Formula & Case & Functional & Remark & Result \\
\hline
chromium at the coincidence interface joining Cu(111) to bcc Ta(110) & interfacial solute density of one atom per 0.78 nm², 14:10 surface cells in coincidence at 10.2°, tantalum layer strained by 3.1% and -2.7% & PBEsol & the same calculation in r2SCAN missed its lab check; an idealized interface, with no sites tried inside the Ta; the conductor would break within itself first & Rice-Wang change in the work of separation per solute atom (negative if embrittling) (solute on the Cu fracture surface) 0.41 eV \\
Rh solute at the (10-12)[1-210] symmetrical tilt grain boundary in hcp Ru & Γ = 1/0.69 atoms/nm² & RPBE & only its sign in r2SCAN was checked against measurements & Rice-Wang change in the work of separation per solute atom (negative if embrittling) (solute at its most stable site on either fracture surface) -0.33 eV \\
Sb at the Σ3 (111)[1-10] symmetric tilt grain boundary of bcc Mo & Γ = 1/0.69 atoms/nm² & PBEsol & only its sign in r2SCAN was checked against measurements & Rice-Wang change in the work of separation per solute atom (negative if embrittling) (solute left where the cleavage finds it) -1.89 eV \\
interstitial O at the coincidence interface of Si-terminated NiSi2(111) with N-terminated TiN(111) & one solute atom per 0.88 nm², matched at 7:12 surface cells, rotated by 10.9°, TiN strained by -2.8% and -2.8% & PBEsol & the same calculation in r2SCAN missed its lab check; an idealized interface, with no sites tried inside the TiN; the fracture surfaces are metastable; the conductor would break within itself first & Rice-Wang change in the work of separation per solute atom (negative if embrittling) (solute on the TiN fracture surface) 2.68 eV \\
C substituting for Si at the coincidence interface of tetragonal MoSi2(110) with bcc Ta(110) & one solute atom per 1.06 nm², matched at 3:7 surface cells, rotated by 24.7°, Ta strained by 1.4% and -3.1% & r²SCAN & this method missed its lab check; an idealized interface, with no sites tried inside the Ta; the conductor would break within itself first & Rice-Wang change in the work of separation per solute atom (negative if embrittling) (solute on the Ta fracture surface) -2.07 eV; change in the work of separation per area (solute on the Ta fracture surface) -0.31 J/m² \\
Cl substituting for Si at the coincidence interface of B20 CoSi(001) with Ru(0001) & interfacial solute density of one atom per 0.96 nm², 5:15 surface cells in coincidence at 11.6°, ruthenium layer strained by 2.5% and -1.4% & PBEsol & the same calculation in r2SCAN missed its lab check; an idealized interface, with no sites tried inside the Ru; the interface was relaxed in a higher electronic state; the conductor would break within itself first & Rice-Wang change in the work of separation per solute atom (negative if embrittling) (solute on the Ru fracture surface) -2.87 eV \\
N at the Au Σ11 (113) symmetric tilt GB with [1-10] tilt axis (fcc) & Γ = 1/0.71 atoms/nm² & PBEsol & only its sign in r2SCAN was checked against measurements & Rice-Wang change in the work of separation per solute atom (negative if embrittling) (solute at its most stable site on either fracture surface) -0.78 eV \\
O substituting for N at the Σ7 (21-30) twin boundary in WC-type TaN & Γ = 1/0.90 atoms/nm² & PBEsol & not checked against measurements; the cut leaves faces that lie above the crystal's plain ones & Rice-Wang change in the work of separation per solute atom (negative if embrittling) (solute left where the cleavage finds it) 0.45 eV \\
Ru substitution for Si at the (101) TB of C54 TiSi2 & boundary solute density of one atom per 0.80 nm², a, b and c assigned from shortest to longest axis & r²SCAN & not checked against measurements; the host has moments that may be an artifact & Rice-Wang change in the work of separation per solute atom (negative if embrittling) (solute left where the cleavage finds it) -0.56 eV; change in the work of separation per area (solute left where the cleavage finds it) -0.11 J/m²; free-surface segregation energy from a substitutional site in bulk TiSi2 (negative if bound) (solute left where the cleavage finds it) -1.65 eV \\
W_Al at the Al3Sc(111)//Ti(0001) CSL interface & interfacial solute density of one atom per 0.87 nm², 1:4 surface cells in coincidence at 0°, titanium layer strained by -1.6% and -1.6% & r²SCAN & this method missed its lab check; an idealized interface, with no sites tried inside the Ti; the conductor would break within itself first & Rice-Wang change in the work of separation per solute atom (negative if embrittling) (solute on the Ti fracture surface) 2.63 eV; change in the work of separation per area (solute on the Ti fracture surface) 0.49 J/m² \\
Zr substituting for Ir at the Σ5 (310)[001] symmetric tilt grain boundary in CsCl-type IrAl & one solute atom per 0.85 nm² & RPBE & not checked against measurements & Rice-Wang change in the work of separation per solute atom (negative if embrittling) (solute at its most stable site on either fracture surface) -0.71 eV \\
Al on the Si site at the Pnma NiSi(010)/Ta-terminated WC-type TaN(0001) coincidence interface & one solute per 1.42 nm² of interface, lattice-matched at 5:19 surface cells with a 7.4° twist, mismatch strain of 3.5% and -3% taken up by TaN & PBEsol & the same calculation in r2SCAN missed its lab check; an idealized interface, with no sites tried inside the TaN; the conductor would break within itself first & Rice-Wang change in the work of separation per solute atom (negative if embrittling) (solute on the NiSi fracture surface) -0.43 eV \\